crystal  symmetry  method  interband ε2 (3 eV)  interband ε2 (5 eV)
Mn₂CuGa₄  #139  DFT (r2SCAN)  12  13